## FeCo5 intermetallic (space group P-3m1)
r²SCAN results
energy of formation: -0.07 eV per atom

## Ni2Zn2Ge (nickel zinc germanide) (space group P-3m1)
r²SCAN results
energy of formation: -0.22 eV per atom

## NaFeF3 (space group Pnma)
r2SCAN+U results
energy of formation: -2.72 eV per atom

## LiTm2Rh3 intermetallic (space group P-3m1)
r²SCAN results
energy of formation: -0.75 eV per atom

## ZnScGaO4 (zinc scandium gallium oxide) (space group P4_322)
r2SCAN+rVV10 results
energy of formation: -2.63 eV per atom

## Sn4As3 (tin arsenide) (space group I-43d)
r2SCAN+rVV10 results
energy of formation: 0.08 eV per atom

## Ge2Se3 (space group R-3m)
vdW-DF3-opt2 results
energy of formation: -0.20 eV per atom

## tetragonal BaO2 (space group I4/mmm)
r²SCAN results
energy of formation: -2.09 eV per atom
measured: formation enthalpy -628 kJ/mol, or -2.17 eV/atom